Simulation summary

- Sr<sub>2</sub>FeRuO<sub>6</sub> (C2/m, #12): r²SCAN+U energy above hull 0.0 meV/atom, density 5.89 g/cm³
- Sr2Pt3O9 (I23): HSE06 hybrid DFT calculated gap of one spin 3.65 eV